1. tetragonal LiNiScF6 (P42nm, No. 102): r2SCAN+U effective density of states for holes at room temperature 1.8e+21 cm⁻³, ΔE to next VB (same spin) 0.00 eV, magnitude of the VBM offset between spin channels 0.20 eV
2. rhombohedral Ni2FePaO6 (R3, No. 146): r2SCAN+U effective density of states for holes at room temperature 1e+20 cm⁻³, ΔE to next VB (same spin) 0.36 eV, magnitude of the VBM offset between spin channels 0.18 eV
3. monoclinic BaVO(H2PO4)(PO4)·H2O (P21/c, No. 14): r2SCAN+U effective density of states for holes at room temperature 5.2e+20 cm⁻³, ΔE to next VB (same spin) 0.00 eV, magnitude of the VBM offset between spin channels 1.52 eV
4. triclinic C10H8AgCuN5O8 (P-1, No. 2): r2SCAN+rVV10 effective density of states for holes at room temperature 4.6e+20 cm⁻³, ΔE to next VB (same spin) 0.26 eV, magnitude of the VBM offset between spin channels 0.21 eV
5. orthorhombic V3O5F (Amm2, No. 38): r2SCAN+U effective density of states for holes at room temperature 1.5e+20 cm⁻³, ΔE to next VB (same spin) 0.20 eV, magnitude of the VBM offset between spin channels 1.70 eV
6. monoclinic MnAl2Sb2(PO4)6 (P21/c, No. 14): r2SCAN+U effective density of states for holes at room temperature 7.8e+19 cm⁻³, ΔE to next VB (same spin) 0.04 eV, magnitude of the VBM offset between spin channels 0.39 eV
7. trigonal RbYScBr6 (P-31c, No. 163): r2SCAN+rVV10 effective density of states for holes at room temperature 2.4e+20 cm⁻³, ΔE to next VB (same spin) 0.00 eV
8. monoclinic KCoScCl6 (C2, No. 5): r2SCAN+U+rVV10 effective density of states for holes at room temperature 3.6e+20 cm⁻³, ΔE to next VB (same spin) 0.01 eV, magnitude of the VBM offset between spin channels 0.06 eV